Calculated properties

r²SCAN+rVV10 + SOC gives an adatom of O on free-standing monolayer GeSe (puckered) (remark: the same atoms are lower as another defect; one charge is never the lowest in HSE06 (negative U); such values missed their lab check) a (0/-) level relative to the valence band maximum of 1.18 eV, a (0/-) level's depth below the conduction band minimum of 0.39 eV and a defect level ε(0/-1) with respect to the vacuum level of -3.79 eV. dielectric-dependent range-separated hybrid r²SCAN predicts that the intralayer S interstitial in freestanding monolayer 2H-WS2 under 2% biaxial compressive strain (remark: the same atoms are lower as another defect; such values missed their lab check) has a (+/0) level relative to the valence band maximum of 0.91 eV, a (+/0) level's depth below the conduction band minimum of 2.22 eV, a defect level ε(+1/0) with respect to the vacuum level of -5.45 eV, a (0/-) level relative to the valence band maximum of 2.37 eV, a (0/-) level's depth below the conduction band minimum of 0.75 eV and a defect level ε(0/-1) with respect to the vacuum level of -3.99 eV.